orthorhombic VRb2Se3 (111) (space group Cmcm, #63) by r²SCAN+rVV10 => IP 3.7 eV
half-Heusler MgNiSb (space group F-43m) by DFT (r2SCAN) => volume per atom 18 Å3/atom
trigonal Zn3Ba2Cs2P4 (space group P-3m1, #164) by DFT (r2SCAN) => formation energy -0.7 eV per atom
CsTa14W2Si16N40 (space group C2) by DFT (r2SCAN) => volume per atom 13 Å3/atom